According to PBEsol on rescaled r2SCAN geometries, B bound to a monovacancy in Ru (P6$_{3}$/mmc) (vacancies in equilibrium, under 1 bar each of B2H6 and H2, if no compound forms) (remark: not checked against measurements; beyond the dilute limit, so only a formal value) has a base-10 logarithm of the solid solubility of boron at 800 °C in atoms per matrix atom of -1.7.
At the r2SCAN on rescaled RPBE geometries level, an interstitial B atom in Co (P6$_{3}$/mmc) (ferromagnetic, under 1 bar each of B2H6 and H2, if no compound forms) (remark: the same calculation in RPBE missed its lab check on heats of solution; this functional tends to overestimate metals' moments; beyond the dilute limit, so only a formal value) shows a base-10 logarithm of the solid solubility of boron at 400 °C in atoms per matrix atom of -1.3 and a base-10 logarithm of the solid solubility of boron at 800 °C in atoms per matrix atom of 1.2.
At the r²SCAN level, B trapped at a vacancy in Rh (Fm-3m) (vacancies in equilibrium, under 1 bar each of B2H6 and H2, if no compound forms) (remark: not checked against measurements) shows a base-10 logarithm of the solid solubility of boron at 100 °C in atoms per matrix atom of -6.1.
At the RPBE on rescaled r2SCAN geometries level, B trapped at a vacancy in Ti (P63/mmc) (vacancies in equilibrium, under 1 bar each of B2H6 and H2, if no compound forms) (remark: not checked against measurements) shows a base-10 logarithm of the solid solubility of boron at 100 °C in atoms per matrix atom of -5.1.